IrWO6 (R-3) was studied in r2SCAN+U, where its enthalpy of formation equals -1.40 eV/atom.
BaNb6S8 (P-6, no. 174) was studied in PBEsol, where its enthalpy of formation equals -1.31 eV/atom.
Re3ON (P63mc, no. 186) was studied in r2SCAN, where its enthalpy of formation equals -0.42 eV/atom.
Within r2SCAN, Zr2Nb4Pb (I4/mmm) is found to have an enthalpy of formation of -0.05 eV/atom.
LaCuO3 (Cmcm, no. 63) (NSP calculation) was studied in r2SCAN+U, where its enthalpy of formation equals -2.17 eV/atom.
Within r2SCAN+rVV10, CaBeSi2 (Cmcm, no. 63) (NSP calculation) is found to have an enthalpy of formation of -0.30 eV/atom.
GaGe2As (R3m) was studied in r2SCAN, where its enthalpy of formation equals -0.19 eV/atom.
Within r2SCAN+rVV10, Bi4Te (P3m1) is found to have an enthalpy of formation of -0.07 eV/atom.